With transition-state theory on optB88-vdW//r²SCAN+rVV10, we obtain for the reaction [C4H11O3Si]H* + Hf(NMe2)4 → [C4H11O3Si]Hf(NMe2)3* + HNMe2 (Hf(NMe2)4 = tetrakis(dimethylamido)hafnium) at a full inhibitor layer of butyltrihydroxysilane (bound by Si(nBu)(OH)3 → SiC4H11O3* + ½ H2; 5.4 per nm²) on pristine Cu(111) (lateral cell area 1.48 nm², under 10 Pa of gas) (remark: not checked against measurements; from a constrained structure, not a true saddle; the reference layer relaxed to a lower form; with estimated vibrations) a log10 of the surface reaction rate constant relative to the adsorbed state, k in s⁻¹, T = 250 °C of -34.3. Calculations on the reaction HfCl4 → HfCl3* + Cl* at a full inhibitor layer of (dimethylamino)trimethylsilane (bound by SiMe3(NMe2) → SiMe3(NMe2)*; 0.9 per nm²) on a-Al₂O₃ with 7.2 F/nm² (surface cell area 1.11 nm²) with HSE06-D3(BJ)//r²SCAN+rVV10 (remark: not checked against measurements; one patch of a glass that a learned potential made; the slab has a lower form) yield a reaction energy to the adsorbed products, relative to the separated reactants of -1.48 eV. Calculations on the reaction AlMe2(OiPr) → AlMe(OiPr)* + Me* (AlMe2(OiPr) = isopropoxodimethylaluminium) on disordered RuO2 layer on Ru(0001), with 3.8 OH per nm² (a model of ruthenium's native oxide) (1.57 nm² cell) with rev-vdW-DF2//r²SCAN+rVV10 (remark: not checked against measurements; a structure isn't fully relaxed; its electronic state is in doubt; one patch of a glass that a learned potential made; the reference surface relaxed to a lower form) yield a reaction energy to the adsorbed products, relative to the separated reactants of -3.11 eV. Calculations on the reaction F* + HfCl4 → Cl* + HfFCl3 on a-HfO₂ with 6.7 F/nm² (lateral cell area 1.19 nm², under 10 Pa of gas) with transition-state theory on r²SCAN+rVV10 (remark: this method missed its lab check on sticking probabilities; includes a rearrangement of the surface; one patch of a glass that a learned potential made; the product can fall back, so it assumes a further step that takes 1 s; the saddle may be that of another motion; the slab has a lower form) yield a log₁₀ of the net reaction rate per surface site (s⁻¹) at 150 °C, side reactions ignored of -1.9, a log₁₀ of the net reaction rate per surface site (s⁻¹) at 250 °C, side reactions ignored of 0.1, a log₁₀ of the net reaction rate per surface site (s⁻¹) at 350 °C, side reactions ignored of 2.9 and a log₁₀ of the net reaction rate per surface site (s⁻¹) at 450 °C, side reactions ignored of 3.8. With ωB97M-V//r²SCAN+rVV10, we obtain for the reaction O-H* + Cu(dmap)2 → O-Cu(dmap)* + Hdmap (Cu(dmap)2 = bis(1-dimethylamino-2-propoxo)copper) at a full inhibitor layer of (dimethylamino)trimethylsilane (bound by SiMe3(NMe2) + H* → SiC3H9* + C2H7N; 2.8 per nm²), less one molecule per cell, on amorphous SiO2 with 4.1 OH per nm² (1.45 nm² cell) (remark: not checked against measurements; one patch of a glass that a learned potential made; the slab has a lower form) an overall reaction energy, separated reactants to separated products of 0.24 eV. Calculations on the reaction C4H9S* + H2 → BuSH + H* at a full inhibitor layer of butanethiol (bound by BuSH + OH* → C4H9S* + H2O; 4.1 per nm²) on model native oxide of Mo: a-MoO₃, 4.1 OH nm⁻² (lateral cell area 1.46 nm², under 10 Pa of gas) with transition-state theory on HSE06-D3(BJ)//r²SCAN+rVV10 (remark: r2SCAN+rVV10 missed its lab check on layers' densities and losses; a lower path may exist; one patch of a glass that a learned potential made) yield an Arrhenius activation energy referenced to the adsorbed state at 250 °C of 1.41 eV, a log10 of the surface reaction rate constant relative to the adsorbed state, k in s⁻¹, T = 250 °C of -3.1, a log10 of the reverse rate constant in s⁻¹ at 250 °C of 10.6 and a log10 of the reactive sticking coefficient at 250 °C of -16.1. With rev-vdW-DF2//r²SCAN+rVV10, we obtain for the reaction N-H* + MoO2Cl2 → N-MoO2Cl* + HCl at a full inhibitor layer of butanethiol (bound by BuSH + NH2* → C4H9S* + NH3; 3.4 per nm²), less one molecule per cell, on Si(100)-2×1 fully covered by H–Si–Si–NH₂ dimers with the same orientation along the row (surface cell area 1.18 nm²) (remark: not checked against measurements) a reaction energy to the adsorbed products, relative to the separated reactants of 0.04 eV and an overall reaction energy, separated reactants to separated products of 0.28 eV. With transition-state theory on HSE06-D3(BJ)//r²SCAN+rVV10, we obtain for the reaction C6H11O* + H* → C6H12O at a full inhibitor layer of 3-hexyne (bound by hexyne + H* → C6H11*; 2.8 per nm²) on (0001) surface of wurtzite CoO bearing 5.7 bridging OH groups per square nanometre, representing cobalt native oxide (surface cell area 1.40 nm²) (remark: r2SCAN+rVV10 missed its lab check on layers' densities and losses; the saddle may be that of another motion) an Arrhenius parameter E_a for the forward rate constant at 250 °C of 1.90 eV, a log10(k_f/s⁻¹) at 250 °C of -4.7 and a log10 of the reverse rate constant in s⁻¹ at 250 °C of 11.4.